Calculated properties

Pd5Mn [P-62m, #189]
functional: HSE
remark: not the ground state
compression modulus: 155 GPa